## Fe2O3 (ferric oxide) (R-3c, rhombohedral), (0001) surface plane, film thickness 6.6 Å
PBEsol results
surface energy per unit area: 1.45 J/m2
measured: Fe2O3 (haematite, R-3c): mean surface energy 1.357 J/m² (surface free energy in vacuo)

## AlH3 (Pnnm), (010) surface, 11.0 Å film
r2SCAN results
remark: doubtful: it includes the strain energy of another functional's geometry
surface energy per unit area: 0.56 J/m2

## orthorhombic dimolybdenum carbide, (010) surface plane, film thickness 12.1 Å
MACE-MPA-0 (machine-learned potential) results
surface energy per unit area: 2.95 J/m2

## tiemannite (mercury selenide), (110) surface plane, film thickness 11.1 Å
PET-OMat-S+D3(BJ) (machine-learned potential) results
surface energy per unit area: 0.31 J/m2

## L12 Pt3Fe (Pm-3m, cubic), (111) surface plane, film thickness 6.7 Å
vdW-DF-cx results
remark: not the ground state; doubtful: it includes the strain energy of another functional's geometry
surface energy per unit area: 2.25 J/m2

## CrB-type ZrNi, (010) surface plane, film thickness 4.9 Å
EAM (force field) results
surface energy per unit area: 2.04 J/m2

## MnP-type palladium monogermanide, (001) surface plane, film thickness 12.4 Å
PBEsol results
surface energy per unit area: 1.49 J/m2

## beta-germanium nitride, (0001) surface plane, film thickness 7.8 Å
SevenNet-l3i5 (machine-learned potential) results
surface energy per unit area: 1.97 J/m2

## Zn3SSe2 (Cmc21, orthorhombic), (100) surface plane, film thickness 11.7 Å
Stillinger-Weber (force field) results
surface energy per unit area: 0.98 J/m2

## PtCu5 (Cmmm, orthorhombic), (010) surface plane, film thickness 16.1 Å
MACE-MPA-0 (machine-learned potential) results
surface energy per unit area: 1.46 J/m2

## TiSi (titanium monosilicide) (Cmmm, orthorhombic), (010) surface plane, film thickness 22.7 Å
PBE results
remark: doubtful: it includes the strain energy of another functional's geometry
surface energy per unit area: 1.10 J/m2

## InGaS3 (Cm, monoclinic), (010) surface plane, film thickness 7.6 Å
PET-OMAD-S (machine-learned potential) results
surface energy per unit area: 0.23 J/m2